Crystal & System & Theory & Remark & Result \\
\hline
H-terminated Ge(111) with one H per top-layer Ge atom & etch step I(g) → I (on its neighbour Ge), with the surface's Ge-Ge (the named bond) parted, which frees GeI3 (the first reaction of I• near the Ge-Ge back bond of (*Ge)GeI3), 1.25 nm² cell & HSE06-D3(BJ)//r²SCAN+rVV10 with a ωB97M-V cluster correction & r2SCAN+rVV10 missed its lab check on barriers; a barrierless path may exist; a lower path may exist; another bond may react more easily; semilocal DFT tends to lower or remove radicals' barriers; without the halogen atom's spin-orbit coupling & ΔE_TS (relative to the separated reactants) 0.55 eV \\
glassy La2Si2O7 & reaction Si-O + CH3OH → Si-OCH3 + H-O of one molecule with one Si-O bond, lowest found in a search over such bonds & rev-vdW-DF2 on r²SCAN+rVV10 geometries & barely checked against measurements; a learned potential made the glass; probably about 0.2 eV too low, to judge by coupled cluster on molecules; the search is unsure in glasses with a metal; the molecule may have easier ways to react & TS energy (relative to the isolated molecule and bare glass) 0.08 eV \\
glassy LaAlO3 & reaction Al-O + CH3OH → Al-OCH3 + H-O of one molecule with one Al-O bond, lowest found in a search over such bonds & r²SCAN on r²SCAN+rVV10 geometries & barely checked against measurements; a learned potential made the glass; probably about 0.2 eV too low, to judge by coupled cluster on molecules; the search is unsure in glasses with a metal; the molecule may have easier ways to react; the attacked bond doesn't fully break & TS energy (relative to the isolated molecule and bare glass) 0.96 eV \\
amorphous H12Si108 (a-Si:H, 10 at.% H) & reaction Si-H + CH3OH → Si-OCH3 + H2 of one molecule with one Si-H bond, at one 1.49 Å bond picked as typical, with the attacked Si bonded to 1 H and 3 Si, and the leaving H to 1 Si & PBE0-D3(BJ) on r²SCAN+rVV10 geometries & barely checked against measurements; a learned potential made the glass; some cells of the glass have a lower form; probably about 0.2 eV too low, to judge by coupled cluster on molecules & TS energy (relative to the isolated molecule and bare glass) 1.71 eV \\
glassy La2O3 & reaction La-O + H2O → La-OH + H-O of one molecule with one La-O bond, at one 2.34 Å bond picked as typical, with the attacked La bonded to 7 O, and the leaving O to 4 La at angles of 96°, 102° and 102° to the bond & r²SCAN on r²SCAN+rVV10 geometries & barely checked against measurements; a learned potential made the glass; other bonds change too; probably about 0.2 eV too low, to judge by coupled cluster on molecules; the search is unsure in glasses with a metal; the attacked bond doesn't fully break & TS energy (relative to the isolated molecule and bare glass) 0.45 eV \\
Si32C16O48H32 model of organosilicate glass (SiCOH) in which one bridge in four is CH2 & reaction Si-C + HBr → Si-Br + H-C of one molecule with one Si-C bond, at one 1.85 Å bond picked as typical, with the attacked Si bonded to 2 O and 2 C, and the leaving C to 2 H and 2 Si at angles of 110°, 110° and 111° to the bond & PBE0-D3(BJ) on r²SCAN+rVV10 geometries & barely checked against measurements; the glass is a bond-switching model; probably about 0.2 eV too low, to judge by coupled cluster on molecules & TS energy (relative to the isolated molecule and bare glass) 1.37 eV; barrier height from the molecule's lowest-energy configuration adjacent to the bond 1.94 eV \\
amorphous GeSe & reaction Ge-Ge + HCl → Ge-Cl + H-Ge of one molecule with one Ge-Ge bond, at one 2.58 Å bond picked for a low transition state, with the attacked Ge bonded to 3 Se and 1 Ge, and the leaving Ge to 1 Se and 2 Ge at angles of 93° and 97° to the bond & rev-vdW-DF2 on r²SCAN+rVV10 geometries & barely checked against measurements; a learned potential made the glass; probably about 0.2 eV too low, to judge by coupled cluster on molecules; the attacked bond doesn't fully break & TS energy (relative to the isolated molecule and bare glass) 0.87 eV; barrier height from the molecule's lowest-energy configuration adjacent to the bond 0.65 eV \\
glassy GeSe2 & reaction Ge-Se + H2S → Ge-SH + H-Se of one molecule with one Ge-Se bond, at one 2.38 Å bond picked for a low product, with the attacked Ge bonded to 4 Se, and the leaving Se to 2 Ge at an angle of 81° to the bond & PBE0-D3(BJ) on r²SCAN+rVV10 geometries & barely checked against measurements; a learned potential made the glass; probably about 0.2 eV too low, to judge by coupled cluster on molecules & TS energy (relative to the isolated molecule and bare glass) 0.85 eV; barrier height from the molecule's lowest-energy configuration adjacent to the bond 1.35 eV \\
glassy Na2Si2O5 & reaction Si-O + HF → Si-F + H-O of one molecule with one Si-O bond, at one 1.67 Å bond picked as typical, with the attacked Si bonded to 4 O, and the leaving O to 2 Si at an angle of 128° to the bond & rev-vdW-DF2 on r²SCAN+rVV10 geometries & barely checked against measurements; a learned potential made the glass; other bonds change too; probably about 0.2 eV too low, to judge by coupled cluster on molecules; the search is unsure in glasses with a metal; the highest of 2 saddles & TS energy (relative to the isolated molecule and bare glass) 0.71 eV \\
amorphous CaMgSi2O6 & reaction Ca-O + HF → Ca-F + H-O of one molecule with one Ca-O bond, at one 2.43 Å bond picked as typical, with the attacked Ca bonded to 7 O, and the leaving O to 1 Si and 3 Ca at angles of 105°, 110° and 117° to the bond & rev-vdW-DF2 on r²SCAN+rVV10 geometries & barely checked against measurements; a learned potential made the glass; other bonds change too; probably about 0.2 eV too low, to judge by coupled cluster on molecules; the search is unsure in glasses with a metal & TS energy (relative to the isolated molecule and bare glass) 0.26 eV; barrier height from the molecule's lowest-energy configuration adjacent to the bond 0.79 eV \\
porous OSG (SiCOH) with CH3/Si = 2/3 (Si27C18O45H54 cell) & reaction Si-CH3 + CH3OH → Si-OCH3 + CH4 of one molecule with one Si-CH3 bond, lowest found in a search over such bonds & rev-vdW-DF2 on r²SCAN+rVV10 geometries & barely checked against measurements; the glass is a bond-switching model; probably about 0.2 eV too low, to judge by coupled cluster on molecules & TS energy (relative to the isolated molecule and bare glass) 1.45 eV \\
glassy Zn2SiO4 & reaction Si-O + H2 → Si-H + H-O of one molecule with one Si-O bond, at one 1.65 Å bond picked for a low product, with the attacked Si bonded to 4 O, and the leaving O to 1 Si and 2 Zn at angles of 91° and 111° to the bond & PBE0-D3(BJ) on r²SCAN+rVV10 geometries & barely checked against measurements; a learned potential made the glass; other bonds change too; probably about 0.2 eV too low, to judge by coupled cluster on molecules; the search is unsure in glasses with a metal; reducing the cations instead may be far more favourable & TS energy (relative to the isolated molecule and bare glass) 2.05 eV; barrier height from the molecule's lowest-energy configuration adjacent to the bond 1.88 eV \\
OH-containing amorphous SiO2 (OH/Si molar ratio 1/6, cell composition Si36O75H6) & reaction Si-OH + H2S → Si-SH + H2O of one molecule with one Si-OH bond, at one 1.61 Å bond picked for a low transition state, with the attacked Si bonded to 4 O, and the leaving O to 1 H and 1 Si at an angle of 119° to the bond & rev-vdW-DF2 on r²SCAN+rVV10 geometries & barely checked against measurements; the glass is a bond-switching model; probably about 0.2 eV too low, to judge by coupled cluster on molecules; the highest of 2 saddles & TS energy (relative to the isolated molecule and bare glass) 1.17 eV; barrier height from the molecule's lowest-energy configuration adjacent to the bond 1.64 eV \\
glassy GeO2 & reaction Ge-O + HBr → Ge-Br + H-O of one molecule with one Ge-O bond, at one 1.74 Å bond picked as typical, with the attacked Ge bonded to 4 O, and the leaving O to 2 Ge at an angle of 127° to the bond & PBE0-D3(BJ) on r²SCAN+rVV10 geometries & barely checked against measurements; a learned potential made the glass; probably about 0.2 eV too low, to judge by coupled cluster on molecules; the attacked bond doesn't fully break; a higher saddle may lie on the way & TS energy (relative to the isolated molecule and bare glass) 0.77 eV; barrier height from the molecule's lowest-energy configuration adjacent to the bond 1.24 eV \\
glassy As2Se3 & reaction As-Se + H2 → As-H + H-Se of one molecule with one As-Se bond, at one 2.45 Å bond picked as typical, with the attacked As bonded to 3 Se, and the leaving Se to 2 As at an angle of 85° to the bond & r²SCAN on r²SCAN+rVV10 geometries & barely checked against measurements; a learned potential made the glass; probably about 0.2 eV too low, to judge by coupled cluster on molecules & TS energy (relative to the isolated molecule and bare glass) 1.62 eV; barrier height from the molecule's lowest-energy configuration adjacent to the bond 1.02 eV \\
glassy HfSiO4 & reaction Si-O + NH3 → Si-NH2 + H-O of one molecule with one Si-O bond, at one 1.62 Å bond picked as typical, with the attacked Si bonded to 4 O, and the leaving O to 2 Si at an angle of 133° to the bond & rev-vdW-DF2 on r²SCAN+rVV10 geometries & barely checked against measurements; a learned potential made the glass; other bonds change too; probably about 0.2 eV too low, to judge by coupled cluster on molecules; the search is unsure in glasses with a metal; a higher saddle may lie on the way; the search may have missed a lower form & TS energy (relative to the isolated molecule and bare glass) 0.96 eV \\